First-principles data

| Formula | System | Method | Remark | Energy of the initial state relative to the neutral passivated site alone and HF in the gas [eV] | Energy of the transition state relative to the neutral passivated site alone and HF in the gas [eV] | Energy of the final state relative to the neutral passivated site alone and HF in the gas [eV] | Reaction energy from separated reactants to separated products [eV] |
|---|---|---|---|---|---|---|---|
| Si DB (Si_3 back-bonded) near SiO$_2$/Si$_{0.75}$Ge$_{0.25}$(001), with Si$_{0.75}$Ge$_{0.25}$ strained to Si | 0.8 Å into the Si0.75Ge0.25 from interface 2, total charge 0, reaction: Si-H + HF → Si-F + H2 | DFT-r2SCAN | one path at one site in one model; not checked against measurements | -0.04 | 1.38 | -0.39 | -0.94 |